Calculations on the band of the umbrella of CH3 bonded to C (one mode per cell) at the reacting site after the step N-H* + Si(nPr)(OMe)3 → N-Si(nPr)(OMe)2* + MeOH on β-Si3N4(0001) functionalized with NH2 at 6.0/nm² and NH at 6.0/nm² (in-plane cell area of 1.5 nm²) with PBEsol (remark: not checked against measurements; the product may have lower forms; rough, from few k-points) yield an in-plane IR intensity per cell (x + y) of 3.1 km/mol.
Calculations on the bond-breaking step RhCl(PF3)2* → Rh(PF3)2* + Cl* on boron-precovered rhodium (111), 23.5 B nm⁻² (in-plane cell area 1.57 nm²) with r2SCAN+rVV10//rev-vdW-DF2 (remark: the same calculation in rev-vdW-DF2 missed its lab check on clean surfaces' barriers; the surface itself rearranges; a bond is so stretched that an adsorbate may be little more than its pieces; the layer rearranges into a higher form than its reference, and a lower one may exist; it may split as it lands; the layer has a lower arrangement that the search missed; the search may have missed a lower arrangement of the layer; no saddle, and the path may rise further; the slab's lower magnetic state isn't used) yield an energy of the highest point on the proposed path relative to the adsorbed reactant of 0.19 eV.
With r²SCAN, we obtain for cubic zinc-blende AlN with 4.17% of the cations substituted by In and 4.17% by Y (zero external stress, random alloy modelled by one Al44In2Y2N48 SQS) (remark: not checked against measurements) a ΔE vs. wurtzite (B4) of 50.8 meV per formula unit.
Calculations on Cl guest atoms at the symmetric (20-21)[1-210] tilt boundary of hcp Ru (1.39 at/nm² of solute) with PBEsol (remark: the same calculation in r2SCAN missed its lab check) yield a segregation energy at the most favorable segregation site, referenced to the lowest-energy bulk Ru site (negative means segregation is favorable) of -1.44 eV.
With HSE06 on r2SCAN geometries, we obtain for an In atom (bonded to 6 O; to 5 O without the defect; 3.48 Å from the defect) at an O vacancy (charge +2; the missing O was bonded to 3 Ga; nearest metals Ga at 1.8 Å, Ga at 2.3 Å, Ga at 2.4 Å, Ga at 2.5 Å and In at 3.5 Å) in amorphous In-Ga oxide (In:Ga = 1:5) (remark: such values missed their lab check, which had only other elements; a learned potential made the glass) a nuclear quadrupole interaction constant C_Q(¹¹⁵In) of 197 MHz.
With r2SCAN+rVV10, we obtain for the reaction O-InMe2* + H2O → O-InMe(OH)* + CH4 (co-reactant's ligand exchange; following O-H* + InMe3 → O-InMe2* + CH4; the grafted In is bonded to one O and one OH of the surface) on hydroxylated monoclinic HfO2(-111) surface bearing 2.3 terminal OH and 2.3 bridging OH per nm² (in-plane supercell area of 1.31 nm²) a highest occupied level of the slab relative to the vacuum level after the reaction and removal of any gaseous product of -6.33 eV, a slab LUMO energy relative to vacuum after the reaction step (any gaseous product removed) of -1.58 eV and a reaction-induced change in the cell's outward surface dipole, with any gaseous byproduct removed, relative to the surface before the step of 0.30 e Å.
Calculations on Co_i in amorphous Si4O5N2 (for q = 0, averaged over cells with only the lowest-energy site of each counted) with r²SCAN (remark: this method missed its lab check; a learned potential made the glass; charge or spin leaves the guest in some cells) yield a distance between Co and the closest atom of 1.85 angstrom.
With r2SCAN+rVV10, we obtain for a freestanding (001)-oriented ZrO2 thin film 3 cation layers thick, cut from the ferroelectric orthorhombic Pca2_1 phase (c as the polar axis, unpassivated) (remark: not checked against measurements; includes the effect of the field from its faces' net charge; it may have no barrier to the lower form; only metastable) a slab energy in excess of the bulk crystal divided by the total area of both surfaces of 2.425 J/m², a ΔE vs. bulk monoclinic (P21/c) of 1381.4 meV per cation and a relative energy (vs. this slab's lowest-energy structure found) of 417 meV per cation.